First-principles data

tetragonal WO3 (space group P4/ncc), -1.5% uniaxial strain along [001] / DFT (PBEsol) / σ (uniaxial, tension positive): -3.393 GPa
FeIr3 (space group Pm-3m), -0.8% uniaxial strain along [001] / DFT (PBEsol) / σ (uniaxial, tension positive): -3.051 GPa
Co6PtPd (space group P4/mmm), +3.6% uniaxial strain along [110], other dimensions held / MACE-MPA-0 (machine-learned potential) / σ (uniaxial, tension positive): 10.90 GPa
Ti₄VIn₃ (space group I4/mmm), ε_[100] = +2%, uniaxial / PET-OMAD-S (machine-learned potential) / σ (uniaxial, tension positive): 0.563 GPa
PdAu2F5 (space group C2/m), +2% uniaxial strain along [100], other dimensions held / r2SCAN+D3(BJ) / σ (uniaxial, tension positive): 3.282 GPa
Sn2WMoS8 (space group P3m1), -1.5% uniaxial strain along [1-100] / rev-vdW-DF2 / σ (uniaxial, tension positive): -2.546 GPa
NpNi₂Ge₂ (space group P4/mmm), ε_[001] = +1.5%, uniaxial / DFT (PBEsol) (remark: doubtful) / σ (uniaxial, tension positive): 0.577 GPa
Ir₃Co (space group I4/mmm), ε_[001] = -1%, uniaxial / DFT (PBEsol) / σ (uniaxial, tension positive): -4.245 GPa
orthorhombic-I HfO₂, ε_[100] = +2%, uniaxial / DFT (r2SCAN) / σ (uniaxial, tension positive): 7.125 GPa
TiNiAl₆ (space group C2), -2.4% [100] uniaxial strain, lateral dimensions fixed / CHGNet 0.3.0 (machine-learned potential) (remark: doubtful: it relaxed to a cell whose proportions differ from the given one's by over 8%) / σ (uniaxial, tension positive): -2.771 GPa
Hg4ZnSeTe4 (space group R3m), -0.5% uniaxial strain along [0001] / GAM / σ (uniaxial, tension positive): -0.229 GPa
Hf₃Pt₂NiAl₃ (space group P6̄2m), ε_[0001] = +1.6%, uniaxial / DFT (r2SCAN) (remark: doubtful: the k-mesh, or the interpolation on it, may be too coarse) / σ (uniaxial, tension positive): 0.876 GPa